Calculated properties

compound & case & theory & distance from the Pt atom to its nearest neighbour, F (charge +1) [Å] & distance from the Pt atom to its nearest neighbour, F (charge 0) [Å] & distance from the Pt atom to its nearest neighbour, Ca (charge -2) [Å] \\
\hline
alpha-calcium fluoride & point defect Pt_i & r2SCAN & 2.25 & 2.00 & 2.51 \\